compound  symmetry  functional  remark  result
orthorhombic Be2BrF3  #46  DFT-r2SCAN  -  dimensionless Fröhlich parameter α (electrons) 1.85; Fröhlich polaron binding energy for electrons 160.3 meV; Fröhlich αh 6.40; average LO phonon energy 84 meV; high-frequency dielectric constant ε∞ used in the polaron model 2.03; total (electronic + ionic) dielectric constant used for polaron modeling 3.4
Ti5Al2C2N  R-3m  DFT-r2SCAN  -  E_form -1.04 eV per atom
MgTaC2O5  C2/m  r²SCAN+rVV10  without LO-TO splitting  maximum zone-center phonon frequency (no LO-TO splitting) 1863 1/cm
tetragonal Cs2BrClF2  #123  DFT-r2SCAN  -  average volume per atom 29.4 A^3/atom
triclinic AlBr2O4(ClO2)  #1  r²SCAN, of the electrons alone, at long wavelengths  -  refraction index 1.663; birefringence δ 0.340
NaMnF3  R3c  a switching path (energies and Berry phases in r²SCAN+U)  -  ideal switching field 13.9 MV/cm
Ba3Nd2Y2O9  R32  DFT-r2SCAN  without LO-TO splitting  maximum zone-center phonon frequency (no LO-TO splitting) 633 1/cm
rhombohedral calcium gold phosphide Ca3Au5P4  #166  r²SCAN+rVV10  -  α_sol (flat surface) 60 %; plasmonic figure of merit −ε′/ε″ at 633 nm 0.00; R(633 nm) 40 %